Simulation summary

In3PAs2 (I-4m2); PBEsol (remark: without LO-TO splitting); top zone-centre optical mode 300 1/cm
Ca3Sc2HfAs6 (C2/m); MACE-MPA-0 (machine-learned potential) (remark: without LO-TO splitting); top zone-centre optical mode 216 1/cm
NbTaTi2C4 (P4mm); MACE-MPA-0 (machine-learned potential) (remark: without LO-TO splitting); top zone-centre optical mode 645 1/cm
NiCrN2 (I-42d); SevenNet-l3i5 (machine-learned potential) (remark: without LO-TO splitting); top zone-centre optical mode 525 1/cm
PdAg2F4 (P21/c); PBEsol (remark: without LO-TO splitting); top zone-centre optical mode 530 1/cm
Al6NiTi (C2/m); PET-OMat-S (machine-learned potential) (remark: without LO-TO splitting); top zone-centre optical mode 352 1/cm
Bi2Pd4Ca3 (C2/m); PBEsol (remark: without LO-TO splitting); top zone-centre optical mode 209 1/cm
Tl2BeSiTe4 (I-42m); PBEsol (remark: without LO-TO splitting); top zone-centre optical mode 428 1/cm
Au4Pd3Y (I4/mmm); PBEsol (remark: without LO-TO splitting); top zone-centre optical mode 191 1/cm
Al4Pd3Mn (P4/mmm); PBEsol (remark: without LO-TO splitting); top zone-centre optical mode 326 1/cm
SnNiPdTi (F-43m); PET-OMat-S (machine-learned potential) (remark: without LO-TO splitting); top zone-centre optical mode 186 1/cm
CoPtGe (P3m1); PBEsol (remark: without LO-TO splitting); top zone-centre optical mode 282 1/cm
Au7Zn2Ga2 (Imm2); PBEsol (remark: without LO-TO splitting); top zone-centre optical mode 182 1/cm
PdHf2Si2 (C2/m); PET-OMat-S (machine-learned potential) (remark: without LO-TO splitting); top zone-centre optical mode 440 1/cm
TiAgZnIn (P4mm); PET-MAD-S 1.6 (machine-learned potential) (remark: without LO-TO splitting); top zone-centre optical mode 223 1/cm
NiCo2Ta (I-4m2); EAM (force field) (remark: without LO-TO splitting); top zone-centre optical mode 285 1/cm